According to rev-vdW-DF2 on r2SCAN+rVV10 geometries, one W atom on free-standing graphene with a six-atom hole (one ring) (remark: the same calculation in r2SCAN+rVV10 missed its lab check) has a binding energy (at its deepest site, against the free atom, positive if bound) of 10.04 eV and an energy relative to an adatom on the pristine sheet (at its deepest site) of -9.37 eV. At the PBEsol on rescaled r2SCAN geometries level, the Ti_Al–Ti_Al defect pair in cubic Al in Fm-3m (supercell of 108 sites, pair distance 2.86 Å, ideal sites 2.82 Å apart, 4 shared host neighbours) (remark: the same calculation in r2SCAN missed its lab check on indium's pairs in Cu and Ag; takes r2SCAN's k-mesh correction, which is too large for this functional) shows a binding energy (positive if they attract) of -0.173 eV. At the rev-vdW-DF2 on r2SCAN+rVV10 geometries level, one Ag atom on free-standing monolayer 1H-WS2 with a vacancy of one W and all its six S neighbours (remark: the same calculation in r2SCAN+rVV10 missed its lab check; the empty opening is metastable) shows a binding energy (at its deepest site, against the free atom, positive if bound) of 4.57 eV and an energy relative to an adatom on the pristine sheet (at its deepest site) of -3.99 eV. According to HSE06+rVV10 on r2SCAN+rVV10 geometries, Cu single atom + 21.8° 5/7 tilt GB (B-B bonds) in free-standing h-BN monolayer (remark: the same calculation in r2SCAN+rVV10 missed its lab check) has a binding energy (at its deepest site, against the free atom, positive if bound) of 0.80 eV, an energy relative to the free atom (at the transition state for passing through) of 2.89 eV, an energy relative to an adatom on the pristine sheet (at its deepest site) of -0.54 eV and an energy relative to an adatom on the pristine sheet (at the transition state for passing through) of 3.15 eV.